Within r2SCAN meta-GGA, a neutral B interstitial defect in Pd14 Sc1 Zn1 (space group P4/mmm) (32-atom supercell) is found to have a max. displacement of host atoms of 0.089 angstrom.
A neutral Al interstitial in Al2 In3 N1 P4 (space group Cm) (30-atom supercell) was studied in r2SCAN meta-GGA, where its max. displacement of host atoms equals 2.142 angstrom.
Within r2SCAN meta-GGA, a neutral H interstitial defect in Hf3 O8 V1 (space group C2/m) (36-atom supercell) is found to have a max. displacement of host atoms of 0.257 angstrom.
Within r2SCAN meta-GGA, a neutral H interstitial defect in Ga1 Pt12 Y3 (space group P4/mmm) (32-atom supercell) is found to have a max. displacement of host atoms of 0.121 angstrom.
Within r2SCAN+D3(BJ), a neutral Se interstitial in S4 Se2 Sn2 Ta1 (space group C2/m) (27-atom supercell) is found to have a max. displacement of host atoms of 0.761 angstrom.
A neutral La-site vacancy (site 1 of 2) in La2 Pd1 Sb2 (space group P6_3mc) (40-atom supercell) was studied in GGA-PBEsol (remark: doubtful: the cells may differ in a second way, such as a distortion that only some of them made, so their differences needn't come from the stated change), where its max. displacement of host atoms equals 0.866 angstrom.
Within r2SCAN meta-GGA, a neutral H interstitial defect in As2 Ga1 In5 P4 (space group P3m1) (36-atom supercell) is found to have a max. displacement of host atoms of 0.476 angstrom.
A neutral O interstitial in CaSO4 (space group I41/a) (24-atom cell) was studied in r2SCAN meta-GGA, where its max. displacement of host atoms equals 0.404 angstrom.
Within r2SCAN meta-GGA, a neutral Ge-site vacancy (next to 1 C) in C1 Ge2 Si2 (space group Cm) (50-atom supercell) is found to have a max. displacement of host atoms of 0.559 angstrom.
Within r2SCAN meta-GGA, a neutral P interstitial in In5 N2 P3 (space group Cm) (30-atom supercell) is found to have a max. displacement of host atoms of 1.205 angstrom.
Within HSE06 hybrid DFT, a neutral He interstitial defect in cubic barium fluoride (24-atom supercell) is found to have a max. displacement of host atoms of 0.013 angstrom.
A neutral N interstitial defect in Ag1 Au1 In3 Pd1 Y3 (space group P3) (27-atom supercell) was studied in r2SCAN meta-GGA, where its max. displacement of host atoms equals 0.484 angstrom.
Within r2SCAN meta-GGA, a neutral O vacancy in LuCu2O4 (space group I41/a) (28-atom cell) is found to have a max. displacement of host atoms of 0.241 angstrom.
A neutral Te interstitial in Pb7Se4Te3 (space group Cm) (42-atom cell) was studied in HSE06 hybrid DFT, where its max. displacement of host atoms equals 1.245 angstrom.
A neutral Co interstitial in NbCoGe (space group F-43m) (48-atom cell) was studied in r2SCAN meta-GGA, where its max. displacement of host atoms equals 0.103 angstrom.
A neutral N interstitial in Ti3Al (space group P63/mmc) (24-atom cell) was studied in r2SCAN meta-GGA, where its max. displacement of host atoms equals 0.053 angstrom.